Calculated properties

We ran LAK on r2SCAN geometries on an In atom (bonded to 5 O; to 4 O without the defect; 2.68 Å from the defect) at interstitial H (charge -1; as a hydroxyl; nearest metals In at 2.6 Å, Zn at 2.6 Å, Ga at 2.7 Å, In at 2.7 Å and In at 2.7 Å) in amorphous InGaZnO4 (remark: such values missed their lab check, which had only other elements; a learned potential made the glass; metals trap two of the electrons, and in HSE06 such forms are almost never as stable as charge +1; the sign means little, as η is near 1) and found that its ¹¹⁵In NQCC (C_Q) is -229 MHz.